Computed values

At the r2SCAN meta-GGA level, NaCuHgSnSe₄ [No. 82] (ε_biax = -2.4% in the (110) plane) (remark: without LO-TO splitting) shows an ω_max(Γ) of 243 cm-1.

According to r2SCAN meta-GGA, MoTi₃C₂Si₂ [No. 25] has a ΔH_f of -0.29 eV/atom.

According to SevenNet-l3i5 (machine-learned potential), YScCu₂Ge₂ [No. 156] has a compression modulus of 92 GPa.

At the DFT-LDA level, In₂Al₂PAs₃ [No. 115] shows a calculated E_g of 0.89 eV.